a (11-20)-oriented Ti4AuZnC2 surface [P-6m2] (film 6.1 angstroms in thickness) was studied in HISS, where its density of states N(E) averaged over approximately EF ± 0.2 eV equals 0.385 states/eV per atom.

A sheet of HfZrTaSe6 [R3] (2 layers) was studied in LDA, where its density of states N(E) averaged over approximately EF ± 0.2 eV equals 0.420 states/eV per atom.

Within r2SCAN+rVV10, a (110)-oriented Ir5CuAl4 surface [P4/mmm] (film 6.3 angstroms in thickness) is found to have a density of states N(E) averaged over approximately EF ± 0.2 eV of 0.688 states/eV per atom.

Cr2Co [I4/mmm] was studied in LDA, where its density of states N(E) averaged over approximately EF ± 0.2 eV equals 0.769 states/eV per atom and its mean magnitude of the group velocity on the Fermi surface equals 3.404 10⁵ m/s.

Within r2SCAN, the (11-20) surface of TiNbCAs [P-6m2] (6.5 Å film) is found to have a density of states N(E) averaged over approximately EF ± 0.2 eV of 0.412 states/eV per atom.

ordered Ge2.5Si1.5C [Imm2] was studied in mBEEF, where its density of states N(E) averaged over approximately EF ± 0.2 eV equals 0.072 states/eV per atom.

Within HSE06, a (001)-oriented film of CuSn2 (approximately 12 Å thick, with Sb on the outermost Sn sites) (remark: doubtful) is found to have a density of states N(E) averaged over approximately EF ± 0.2 eV of 0.233 states/eV per atom.

Within vdW-DF-C09, the (100) surface of HfPt2Si2 [I4/mmm] (5.9 Å film) is found to have a density of states N(E) averaged over approximately EF ± 0.2 eV of 0.644 states/eV per atom.

Within PBEsol, the (010) surface of Au6AgIn3 [P21/m] (4.6 Å film) is found to have a density of states N(E) averaged over approximately EF ± 0.2 eV of 0.332 states/eV per atom.

Within GAM, the (11-20) surface of MgSc2N [P63/mmc] (4.8 Å film) is found to have a density of states N(E) averaged over approximately EF ± 0.2 eV of 1.215 states/eV per atom.

Within HSE06, the (110) surface of AuAgCu2 [Pmmm] (8.8 Å film) (remark: doubtful) is found to have a density of states N(E) averaged over approximately EF ± 0.2 eV of 0.323 states/eV per atom.

a (11-20)-oriented Ag2Cu7 surface [P-31m] (film 6.8 angstroms in thickness) was studied in BEEF-vdW (remark: doubtful), where its density of states N(E) averaged over approximately EF ± 0.2 eV equals 0.350 states/eV per atom.

The (11-20) surface of BaMoSbO6 [P312] (8.1 Å film) was studied in r2SCAN, where its density of states N(E) averaged over approximately EF ± 0.2 eV equals 0.216 states/eV per atom.

a (001)-oriented CaLaSe2 surface [I41/amd] (film 17.8 angstroms in thickness) was studied in LDA (remark: doubtful: the k-mesh, or the interpolation on it, may be too coarse), where its density of states N(E) averaged over approximately EF ± 0.2 eV equals 0.367 states/eV per atom.

Within HSE06, a (001)-oriented Co5Ga6 surface [Immm] (film 6.0 angstroms in thickness) is found to have a density of states N(E) averaged over approximately EF ± 0.2 eV of 0.396 states/eV per atom.

Within HSE06, the (010) surface of MgNiSi [Pnma] (4.0 Å film) is found to have a density of states N(E) averaged over approximately EF ± 0.2 eV of 0.361 states/eV per atom.

Within PBEsol, a (10-11)-oriented film of MgSnP (ca. 8 Å thick, in the ordered crystal's own setting, outermost Sn sites occupied by Ge) is found to have a density of states N(E) averaged over approximately EF ± 0.2 eV of 0.449 states/eV per atom.

LaCuRhGe2 [I-4m2] was studied in PBEsol, where its density of states N(E) averaged over approximately EF ± 0.2 eV equals 0.705 states/eV per atom, its G_VRH equals 40.39 GPa, its modulus of elasticity (Hill average) equals 108.7 GPa, its elastic constant C11 equals 175.6 GPa, its elastic constant C12 equals 72.21 GPa and its elastic constant C13 equals 101.2 GPa.

Within HSE06, the (100) surface of Fe2B [I4/mcm] (7.5 Å film) is found to have a density of states N(E) averaged over approximately EF ± 0.2 eV of 0.266 states/eV per atom, a spin polarization ratio near the Fermi energy of -8.73 % and a max. atomic spin moment ms of 2.937 Bohr magnetons.

Within HSE06, a (010)-oriented Mg2ScSn3 surface [Cmmm] (film 14.3 angstroms in thickness) is found to have a density of states N(E) averaged over approximately EF ± 0.2 eV of 0.368 states/eV per atom.

Within HSE06, TaCrAlC [P63mc] (remark: doubtful: the cells may be in different spin or electronic states, so their differences needn't come from the stated change) is found to have a density of states N(E) averaged over approximately EF ± 0.2 eV of 0.333 states/eV per atom.

a (100)-oriented NbW2Mo8 surface [C2/m] (film 16.8 angstroms in thickness) was studied in r2SCAN, where its density of states N(E) averaged over approximately EF ± 0.2 eV equals 0.679 states/eV per atom.

Within HSE06, a (10-10)-oriented CaNi2 surface [P63/mmc] (film 13.0 angstroms in thickness) is found to have a density of states N(E) averaged over approximately EF ± 0.2 eV of 0.522 states/eV per atom.

Within r2SCAN, a (100)-oriented Pt3Cu4 surface [C2/m] (film 5.2 angstroms in thickness) is found to have a density of states N(E) averaged over approximately EF ± 0.2 eV of 0.681 states/eV per atom.